Simulation summary

ωB97X-D3(BJ) run on gaseous LaEt2(NH2)⁻, doublet, anion of: amidodiethyllanthanum finished: Hirshfeld charge on the La atom = 0.20 e, Hirshfeld charge on each ethyl ligand = -0.41 e, Hirshfeld charge on the amido ligand = -0.37 e, Hirshfeld spin population on the La atom = 0.89, Hirshfeld spin population on each ethyl ligand = 0.05, Hirshfeld spin population on the amido ligand = 0.01